| Crystal | Space group | Functional | Mean atomic volume [A^3/atom] |
|---|---|---|---|
| Ba2Rh2Zn | #166 | PBEsol | 32.0 |